Crystal	Space group	Theory	Result
MnNiPdAl	F-43m	r2SCAN	mean Bader basin volume (Mn) 10.8 Å³; mean Bader basin volume (Ni) 15.1 Å³; mean Bader basin volume (Pd) 20.4 Å³; mean Bader basin volume (Al) 7.0 Å³
VPa₂F₁₁	C2/c, No. 15	r2SCAN	nearest neighbours (V–F) 1.99 Å; nearest neighbours (Pa–F) 2.05 Å